Calculated properties

PBEsol on HSE06 geometries gives a Zr(Al) center in wurtzite AlN (charge 0, spin 1/2, about Cs symmetry, nucleus: Al with 4 N at 1.85 to 1.90 Å, 3.25 Å from the atom with the most spin, mean of 2 alike) (remark: the isotropic part lacks core polarization) an isotropic ²⁷Al hyperfine coupling a of 6.28 MHz and an axial ²⁷Al hyperfine coupling b (A∥ = a + 2b) of 0.83 MHz.
DD-PBE0 on HSE06 geometries gives a Ta(Al) center in alpha-Al2O3 (space group R-3c) (charge -3, spin 1/2, about C1 symmetry, nucleus: Al with 4 O at 1.80 to 2.12 Å, 2.67 Å from the atom with the most spin) (remark: this charge is never the stable one; the isotropic part lacks core polarization) an isotropic ²⁷Al hyperfine coupling a of 16.8 MHz and an axial ²⁷Al hyperfine coupling b (A∥ = a + 2b) of 7.35 MHz.